Relaxed structures from a DFT study of interstitial Li at the As core of the 90° Shockley partial in GaAs (F-43m)

They can include metastable forms and reference structures, such as a clean host or a free molecule. Learned potentials proposed many of the starting structures, and made any amorphous part.

The defect in the dipole's cell (As288Ga288Li, charge -2, net moment 1 μB), relaxed in r2SCAN:
577
Lattice="19.6274 -19.6999 0.0151 21.968 19.6999 -0.0305 0 0 16.0337" pbc="T T T"
Ga 22.713 -16.001 0.009
Ga 17.975 -12.733 0.007
As 10.975 -10.283 0.012
As 17.958 -10.269 0.004
As 20.318 -6.987 0.002
Ga 22.635 -6.158 -0.001
Ga 29.498 -6.205 0.005
Ga 8.602 -6.121 0.011
As 29.568 -3.768 0.012
As 36.251 -3.798 0.03
As 8.512 -3.663 0.013
As 22.751 -3.701 0.001
Ga 3.822 -2.867 0.009
Ga 18.188 -2.878 -0.002
Ga 25.067 -2.865 0
As 38.215 -0.452 -0.013
As 18.522 -0.433 -0.002
As 25.323 -0.411 -0.003
Ga 35.859 0.289 0.036
Ga 1.129 0.409 0.021
Ga 27.627 0.45 0.021
As 35.398 2.753 -0.007
As 21.128 2.865 -0.005
As 28.093 2.87 0.002
Ga 30.515 3.615 0.04
Ga 16.638 3.747 -0.005
Ga 23.458 3.705 -0.001
As 30.569 6.103 0.015
As 16.711 6.181 -0.004
As 23.577 6.16 -0.007
Ga 32.923 6.913 -0.011
Ga 19.004 6.988 -0.01
Ga 25.906 6.982 0
As 19.028 9.432 -0.009
As 25.946 9.442 -0.008
Ga 14.436 10.21 0.009
Ga 21.324 10.262 -0.014
Ga 28.274 10.261 0
As 14.415 12.64 0.039
As 21.29 12.713 -0.018
As 28.252 12.725 -0.014
Ga 16.696 13.476 0
Ga 23.59 13.542 -0.02
As 23.489 15.995 -0.027
Ga 18.863 16.796 -0.013
Ga 31.855 -2.951 0.074
As 3.47 -0.416 0.076
Ga 7.916 0.398 0.053
As 32.244 -0.568 0.164
Ga 13.884 0.618 0.268
Ga 11.641 0.611 1.302
As 12.243 -3.575 1.848
Ga 12.181 -6.06 1.938
As 10.965 2.933 1.892
Ga 8.703 7.022 1.939
As 16.964 -16.837 2.005
Ga 19.264 -16 2.011
As 19.16 -13.544 2.007
As 26.045 -13.501 1.984
Ga 14.455 -12.769 2.012
Ga 21.465 -12.722 2.005
As 14.461 -10.279 2.004
As 21.435 -10.266 2.003
As 28.312 -10.247 1.98
Ga 30.623 -9.486 1.99
Ga 9.819 -9.404 2.019
Ga 16.793 -9.447 2.011
Ga 23.737 -9.434 2.003
As 30.623 -7.062 1.991
As 16.838 -6.976 2.016
As 23.768 -6.983 2.001
As 9.833 -6.907 2.009
Ga 19.174 -6.162 2.01
Ga 26.074 -6.169 1.996
As 5.037 -3.668 2.022
As 19.299 -3.701 2.018
As 26.167 -3.717 1.995
Ga 21.634 -2.865 2.008
Ga 28.47 -2.911 1.995
Ga 35.143 -2.88 2.018
Ga 14.684 -2.817 1.976
As 28.74 -0.461 1.956
As 34.667 -0.505 1.979
As 21.906 -0.413 2.019
Ga 17.493 0.403 2.03
Ga 24.233 0.436 2.005
Ga 39.316 0.41 1.977
As 31.697 2.733 2.047
As 4.237 2.872 1.998
As 17.709 2.86 1.999
As 24.599 2.879 2.007
Ga 34.149 3.52 1.997
Ga 20.011 3.693 2.003
Ga 26.969 3.694 2.023
Ga 6.489 3.757 1.958
Ga 13.207 3.823 1.964
As 34.093 6.04 1.989
As 20.126 6.148 1.995
As 13.267 6.241 1.993
As 27.07 6.158 2.008
Ga 29.428 6.943 2.028
Ga 15.574 6.983 1.999
Ga 22.433 6.985 1.998
As 15.587 9.415 2.007
As 22.475 9.442 1.993
As 29.459 9.432 2.004
Ga 17.879 10.234 1.998
Ga 24.788 10.275 1.995
As 17.849 12.673 1.999
As 24.769 12.734 1.989
Ga 20.129 13.521 1.988
Ga 27.086 13.571 1.993
As 20.033 15.968 1.982
Ga 22.305 16.812 1.979
As 22.003 19.268 1.985
Ga 32.902 -6.226 2.058
As 32.888 -3.798 2.109
Ga 7.355 -2.792 2.06
As 15.204 -0.405 2.058
Ga 31.106 0.295 2.145
Ga 4.663 0.425 2.064
As 7.045 -0.337 2.2
As 11.752 -0.363 3.63
Ga 11.194 -2.754 3.909
Ga 27.665 0.389 3.94
Ga 35.909 0.374 3.853
Ga 9.854 3.808 3.921
As 9.845 6.24 3.936
As 20.432 -16.827 4.017
Ga 22.722 -15.998 4.019
As 15.68 -13.548 4.011
As 22.615 -13.545 4.011
Ga 17.996 -12.724 4.012
Ga 24.905 -12.719 4.003
As 10.981 -10.276 4.018
As 17.972 -10.263 4.01
As 24.867 -10.272 4.003
Ga 27.163 -9.468 3.99
Ga 13.303 -9.401 3.999
Ga 20.289 -9.444 4.008
As 20.33 -6.986 4.008
As 27.167 -7.036 3.997
As 13.324 -6.909 3.979
Ga 29.477 -6.309 3.991
Ga 22.643 -6.154 4.005
Ga 15.68 -6.118 4.018
Ga 8.68 -6.007 4.02
As 29.484 -3.899 3.977
As 36.265 -3.767 4.001
As 15.776 -3.651 4.03
As 22.764 -3.7 4.005
As 8.707 -3.497 4.027
Ga 3.8 -2.875 4.015
Ga 18.156 -2.858 4.021
Ga 25.08 -2.869 3.998
As 3.467 -0.42 4.019
As 25.345 -0.419 3.996
As 38.248 -0.433 3.983
Ga 1.149 0.419 4.002
Ga 14.049 0.394 4.045
Ga 20.83 0.419 4.05
As 28.142 2.824 4.016
As 35.441 2.821 3.991
As 14.277 2.869 3.952
As 21.135 2.869 4.01
As 7.571 3.002 3.988
Ga 16.574 3.676 3.995
Ga 23.464 3.711 4.008
Ga 37.747 3.69 3.978
As 16.681 6.128 3.998
As 30.597 6.07 4.039
As 23.586 6.17 4.002
Ga 32.94 6.924 3.993
Ga 12.137 7.027 3.995
Ga 18.98 6.955 3.998
Ga 25.916 7.001 4.003
As 19.018 9.403 3.996
As 12.133 9.454 3.997
As 25.968 9.468 3.997
Ga 14.443 10.217 4.007
Ga 21.313 10.248 3.996
Ga 28.303 10.305 3.998
As 14.429 12.645 4.02
As 21.286 12.7 3.991
As 28.311 12.789 3.991
Ga 16.704 13.495 3.999
Ga 23.583 13.534 3.991
As 23.478 15.986 3.985
Ga 18.886 16.811 3.984
Ga 31.716 -3.027 4.124
As 18.493 -0.413 4.087
Ga 30.588 3.564 4.063
Ga 8.076 0.614 4.287
As 31.232 -0.624 4.564
Ga 10.313 0.604 5.326
As 28.947 -0.599 5.767
As 34.909 -0.465 5.882
As 10.937 2.929 5.903
As 16.967 -16.83 6.025
Ga 19.27 -16 6.026
As 19.162 -13.542 6.021
As 26.042 -13.499 6.022
Ga 14.505 -12.716 6.014
Ga 21.467 -12.723 6.019
As 21.435 -10.265 6.015
As 28.313 -10.251 5.995
As 14.485 -10.244 6.002
Ga 30.616 -9.465 6.018
Ga 9.821 -9.403 6.02
Ga 16.815 -9.431 6.013
Ga 23.737 -9.437 6.006
As 16.857 -6.97 6.008
As 23.767 -6.986 6.009
As 30.617 -7.037 6.019
As 9.832 -6.908 6.023
Ga 32.921 -6.275 6.041
Ga 19.191 -6.157 6.012
Ga 26.075 -6.185 6.003
Ga 12.178 -6.06 6.003
As 5.012 -3.696 6.012
As 19.32 -3.702 6.01
As 26.158 -3.738 6.003
As 12.23 -3.571 6.002
Ga 28.466 -2.992 5.964
Ga 21.657 -2.866 6.012
Ga 35.119 -2.93 5.982
Ga 7.317 -2.812 6.012
As 21.979 -0.418 6.026
Ga 24.301 0.436 6.011
Ga 39.345 0.421 5.981
As 4.229 2.879 6.015
As 17.682 2.858 6.009
As 24.613 2.883 6.007
Ga 13.226 3.719 5.966
Ga 19.997 3.685 6.005
Ga 26.977 3.698 5.988
Ga 34.255 3.666 6.01
Ga 6.492 3.759 6.018
As 20.117 6.142 6.004
As 34.155 6.136 6
As 13.253 6.169 5.984
As 27.074 6.163 6.003
Ga 8.707 7.011 5.958
Ga 15.555 6.957 5.997
Ga 22.426 6.98 6.001
Ga 29.426 6.964 6.011
As 15.581 9.394 6.001
As 22.471 9.435 6
As 29.458 9.446 6.003
Ga 17.876 10.219 5.996
Ga 24.783 10.265 5.998
As 17.856 12.66 5.987
As 24.759 12.721 5.994
Ga 20.134 13.522 5.995
Ga 27.073 13.552 5.989
As 20.043 15.974 5.987
Ga 22.317 16.822 5.993
As 22.05 19.284 5.999
As 32.897 -3.849 6.073
Ga 14.638 -2.787 6.056
As 6.762 -0.401 6.093
Ga 4.482 0.416 6.059
Ga 17.305 0.415 6.08
As 31.923 2.794 6.081
As 14.916 -0.335 6.2
Ga 32.642 0.4 6.269
As 10.203 -0.388 7.633
Ga 10.82 -2.777 7.91
Ga 27.902 0.433 7.873
Ga 35.956 0.361 7.896
Ga 9.867 3.777 7.923
As 20.429 -16.827 8.038
Ga 22.717 -15.996 8.032
As 15.675 -13.544 8.026
As 22.621 -13.537 8.025
Ga 17.994 -12.72 8.028
Ga 24.903 -12.674 8.015
As 10.983 -10.262 8.03
As 17.97 -10.256 8.023
As 24.881 -10.23 8.013
Ga 13.315 -9.426 8.011
Ga 20.29 -9.437 8.021
Ga 27.186 -9.426 7.999
As 20.332 -6.977 8.021
As 27.213 -6.978 8.009
As 13.357 -6.95 7.987
Ga 29.52 -6.184 8.02
Ga 8.602 -6.12 8.029
Ga 15.705 -6.146 8.015
Ga 22.651 -6.149 8.017
As 36.266 -3.805 7.966
As 8.511 -3.662 8.032
As 15.833 -3.689 8.011
As 22.78 -3.69 8.018
As 29.588 -3.73 8.01
Ga 3.826 -2.866 8.033
Ga 18.193 -2.873 8.018
Ga 25.106 -2.857 8.005
As 18.528 -0.428 8.018
As 25.506 -0.414 7.955
As 38.265 -0.444 7.983
Ga 20.85 0.418 8.008
As 35.442 2.805 8.014
As 7.626 2.882 7.998
As 21.13 2.868 8.009
As 28.186 2.871 7.97
As 14.352 3 8.003
Ga 30.607 3.618 8.031
Ga 23.459 3.708 8.001
Ga 37.749 3.691 8.01
Ga 16.633 3.751 8.011
As 30.6 6.107 8.007
As 9.838 6.212 7.958
As 16.707 6.184 8.008
As 23.576 6.163 8.006
Ga 32.944 6.943 8.005
Ga 12.134 6.993 7.987
Ga 19.001 6.989 8.007
Ga 25.906 6.983 8.002
As 12.133 9.425 7.997
As 19.028 9.431 8.005
As 25.947 9.443 8.003
Ga 14.443 10.188 8.007
Ga 21.324 10.263 8.004
Ga 28.274 10.266 8.005
As 14.432 12.614 8.019
As 21.294 12.713 8.002
As 28.251 12.729 7.999
Ga 16.71 13.459 7.984
Ga 23.593 13.543 8.001
As 23.495 15.996 7.999
Ga 18.881 16.793 7.985
Ga 31.914 -3.02 8.134
As 3.482 -0.414 8.109
Ga 1.147 0.417 8.067
Ga 7.915 0.399 8.074
Ga 13.879 0.619 8.287
As 32.487 -0.634 8.528
Ga 11.638 0.611 9.321
As 34.739 -0.632 9.755
As 12.244 -3.573 9.866
As 10.963 2.933 9.909
As 16.964 -16.836 10.044
Ga 19.267 -15.998 10.043
As 19.16 -13.542 10.032
As 26.045 -13.499 10.004
Ga 14.461 -12.765 10.032
Ga 21.466 -12.718 10.027
As 14.464 -10.276 10.024
As 21.441 -10.261 10.023
As 28.307 -10.246 10.001
Ga 30.613 -9.486 10.015
Ga 9.821 -9.4 10.038
Ga 16.797 -9.444 10.029
Ga 23.744 -9.426 10.021
As 30.615 -7.054 10.019
As 16.843 -6.973 10.034
As 23.783 -6.973 10.021
As 9.834 -6.905 10.028
Ga 19.18 -6.157 10.027
Ga 26.091 -6.155 10.012
Ga 12.182 -6.058 9.957
As 5.038 -3.671 10.044
As 19.313 -3.696 10.032
As 26.194 -3.699 10.017
Ga 35.149 -3.046 9.979
Ga 21.653 -2.859 10.018
Ga 28.505 -2.906 10.012
Ga 14.684 -2.815 9.994
As 21.971 -0.41 10.008
As 28.816 -0.41 9.98
Ga 17.491 0.408 10.044
Ga 24.331 0.43 9.966
Ga 39.277 0.409 10.02
As 4.239 2.873 10.02
As 17.708 2.865 10.014
As 24.617 2.879 9.994
Ga 34.141 3.538 10.018
Ga 20.01 3.698 10.016
Ga 26.983 3.684 9.989
Ga 6.49 3.758 9.978
Ga 13.205 3.822 9.981
As 34.097 6.051 10.006
As 13.268 6.24 10.01
As 20.124 6.152 10.012
As 27.078 6.152 9.997
Ga 8.701 7.021 9.96
Ga 15.575 6.98 10.014
Ga 22.433 6.986 10.011
Ga 29.428 6.961 10.012
As 15.587 9.41 10.018
As 22.474 9.442 10.01
As 29.459 9.443 10.006
Ga 17.878 10.233 10.009
Ga 24.789 10.272 10.009
As 17.846 12.674 10.004
As 24.768 12.731 10.008
Ga 20.126 13.52 10.004
Ga 27.086 13.568 10.011
As 20.024 15.969 9.997
Ga 22.298 16.813 9.998
As 21.975 19.269 10.013
Ga 32.932 -6.355 10.063
As 32.925 -3.955 10.108
Ga 7.356 -2.793 10.08
As 15.204 -0.403 10.073
Ga 4.667 0.425 10.094
As 31.685 2.805 10.089
As 7.048 -0.338 10.223
Ga 31.185 0.391 10.282
As 11.754 -0.364 11.648
Ga 11.194 -2.754 11.927
Ga 9.855 3.805 11.939
As 20.436 -16.829 12.041
Ga 22.726 -15.994 12.04
As 15.648 -13.584 12.034
As 22.619 -13.539 12.03
Ga 17.972 -12.744 12.034
Ga 24.911 -12.707 12.022
As 10.98 -10.281 12.037
As 17.961 -10.279 12.028
As 24.88 -10.254 12.022
Ga 20.282 -9.451 12.027
Ga 13.299 -9.407 12.02
Ga 27.177 -9.439 12.012
As 20.33 -6.99 12.025
As 27.192 -6.992 12.021
As 13.324 -6.912 11.997
Ga 29.507 -6.257 12.033
Ga 22.646 -6.151 12.022
Ga 15.679 -6.12 12.035
Ga 8.68 -6.009 12.039
As 29.575 -3.797 12.045
As 36.254 -3.792 12.023
As 15.777 -3.652 12.044
As 22.774 -3.695 12.02
As 8.708 -3.499 12.045
Ga 3.793 -2.878 12.035
Ga 18.159 -2.857 12.031
Ga 25.093 -2.86 12.02
As 38.086 -0.453 11.96
As 3.452 -0.423 12.038
As 25.366 -0.407 12.005
Ga 35.648 0.292 12.019
Ga 1.128 0.413 12.027
Ga 20.851 0.417 12.035
Ga 27.666 0.469 12.007
As 35.362 2.762 12.017
As 14.279 2.869 11.968
As 21.142 2.868 12.014
As 28.105 2.887 12.023
As 7.573 2.999 12.006
Ga 37.696 3.645 12.01
Ga 16.575 3.681 12.013
Ga 23.473 3.704 12.007
As 16.68 6.134 12.018
As 30.568 6.134 12.037
As 9.845 6.237 11.953
As 23.591 6.165 12.009
Ga 32.931 6.916 12.019
Ga 12.135 7.022 12.011
Ga 18.979 6.961 12.016
Ga 25.922 6.99 12.007
As 12.133 9.446 12.014
As 19.012 9.412 12.015
As 25.97 9.459 12.007
Ga 14.449 10.186 12.033
Ga 21.311 10.249 12.014
Ga 28.303 10.3 12.012
As 21.278 12.702 12.011
As 28.312 12.784 12.008
Ga 16.703 13.474 12.012
Ga 23.577 13.531 12.008
As 23.468 15.984 12.004
Ga 18.863 16.805 11.995
Ga 31.932 -3.014 12.117
Li 29.888 -1.299 12.078
As 18.507 -0.412 12.088
Ga 14.05 0.394 12.06
Ga 30.514 3.664 12.081
As 14.438 12.603 12.056
As 32.301 -0.578 12.221
Ga 8.081 0.612 12.306
Ga 10.316 0.604 13.344
As 10.94 2.929 13.92
As 16.941 -16.851 14.039
Ga 19.249 -16.013 14.039
As 19.15 -13.553 14.038
As 26.042 -13.5 14.038
Ga 14.445 -12.78 14.035
Ga 21.459 -12.727 14.035
As 14.458 -10.289 14.018
As 21.433 -10.268 14.032
As 28.31 -10.252 14.012
Ga 16.791 -9.459 14.029
Ga 30.611 -9.472 14.03
Ga 9.819 -9.407 14.04
Ga 23.736 -9.431 14.023
As 16.844 -6.99 14.023
As 23.77 -6.978 14.027
As 30.618 -7.044 14.045
As 9.832 -6.912 14.04
Ga 19.179 -6.169 14.026
Ga 26.078 -6.16 14.029
Ga 12.177 -6.062 14.02
As 5.011 -3.701 14.027
As 19.311 -3.711 14.022
As 26.17 -3.707 14.03
As 12.232 -3.573 14.018
Ga 21.647 -2.872 14.023
Ga 7.315 -2.814 14.027
As 21.957 -0.423 14.028
Ga 24.268 0.441 14.013
Ga 39.235 0.388 13.981
As 4.233 2.877 14.03
As 17.688 2.859 14.023
As 24.594 2.885 14.023
Ga 34.1 3.498 14.042
Ga 13.23 3.718 13.982
Ga 20.005 3.683 14.017
Ga 26.946 3.712 14.03
Ga 6.494 3.759 14.033
As 34.085 6.025 14.02
As 20.121 6.141 14.018
As 13.256 6.166 14
As 27.064 6.171 14.024
Ga 8.706 7.009 13.973
Ga 15.557 6.958 14.024
Ga 22.433 6.973 14.015
Ga 29.414 6.975 14.043
As 15.58 9.396 14.04
As 22.472 9.431 14.015
As 29.453 9.452 14.025
Ga 17.871 10.229 14.02
Ga 24.786 10.257 14.013
As 17.84 12.672 14.023
As 24.758 12.714 14.009
Ga 20.12 13.527 14.014
Ga 27.073 13.545 14.006
As 20.017 15.978 14.008
Ga 22.293 16.821 14.007
As 21.98 19.279 13.998
Ga 32.924 -6.294 14.07
As 32.932 -3.892 14.125
Ga 35.165 -2.957 14.051
Ga 28.472 -2.902 14.067
Ga 14.64 -2.787 14.071
As 34.743 -0.579 14.092
As 6.762 -0.403 14.107
As 28.728 -0.411 14.066
Ga 4.482 0.413 14.07
Ga 17.315 0.414 14.087
As 31.651 2.746 14.069
As 14.923 -0.335 14.212
Ga 31.157 0.283 14.191
As 10.205 -0.389 15.649
Ga 10.821 -2.778 15.925
Ga 9.869 3.777 15.939
As 20.426 -16.833 16.043
As 15.655 -13.567 16.04
As 22.618 -13.543 16.038
Ga 24.898 -12.68 16.03
As 24.874 -10.237 16.029
Ga 13.305 -9.44 16.025
Ga 20.278 -9.447 16.035
Ga 27.177 -9.435 16.015
As 13.353 -6.961 16.002
As 27.196 -6.993 16.027
Ga 15.7 -6.153 16.03
As 15.829 -3.694 16.026
Ga 20.839 0.417 16.021
As 7.628 2.881 16.013
As 14.355 3 16.02
Ga 37.699 3.666 16.013
As 9.839 6.211 15.972
Ga 12.137 6.99 16
As 12.135 9.42 16.007
